Simulation summary

Crystal	System	Functional	Remark	Result
RuCp2 adsorbed on α-cristobalite SiO2(101) with 4.9 Si-CH3 per nm²	coverage 0.61 per nm², intact	ωB97M-V//r2SCAN+rVV10	not checked against measurements	binding energy to the surface (negative if bound) -0.65 eV
CH3C(CH3)NH* on Mo(110)	-	rev-vdW-DF2	this method missed its lab check	ΔE_ads (negative for stable adsorption) -2.10 eV; ΔE_form with CH4, NH3 and H2 gases as the energy reference 1.03 eV
N2H4 adsorbed on amorphous HfO2 with 6.7 OH per nm²	coverage 0.84 per nm², intact	HSE06-D3//r2SCAN+rVV10	not checked against measurements; one small patch, and a learned potential made the glass	binding energy to the surface (negative if bound) -1.39 eV
SF6 at the mono-H-terminated Si(111) surface, one H per topmost Si	coverage 0.87 per nm², intact	rev-vdW-DF2//r2SCAN+rVV10	not checked against measurements	binding energy to the surface (negative if bound) -0.15 eV